Computed values

La2ScTiO6 (space group P4/mmm), at 4.5 GPa; DFT (PBE); atomic volume 12.6 Å^3/atom
Ni₃Zr₂Hf (space group Amm2), +1.2% [100] uniaxial strain; PET-OMat-S (machine-learned potential); atomic volume 16.6 Å^3/atom